First-principles data

## SnSi5 [I-4m2]
r2SCAN meta-GGA results
V/N: 22.3 A^3/atom

## CrRh2 [P6_3/mmc]
GGA-PBEsol results
E_f: -0.11 eV per atom